Calculated properties

At the DFT (r2SCAN) level, V_Ge near the interface of Si₀.₇₅Ge₀.₂₅ grown pseudomorphically on Si(001) (at a depth of 4.9 Å in the Si₀.₇₅Ge₀.₂₅ from interface 1, with 1 Ge + 3 Si as nearest neighbors) (remark: one site in one model; shallow levels aren't counted) shows a stable charge state at the VBM of Si₀.₇₅Ge₀.₂₅ of 0.00 e and a charge state with the lowest formation energy for EF at the CBM of Si₀.₇₅Ge₀.₂₅ of -2 e.